compound; system; method; remark; segregation energy ΔE_seg from a bulk Cu substitutional site (negative if bound) [eV]
Si solute at the Σ9 (111)/(-1-15)[1-10] asymmetric tilt GB in fcc Cu; solute at the Cu site with the most free volume, 1 atom per 1.00 nm²; r2SCAN; this method missed its lab check; 0.04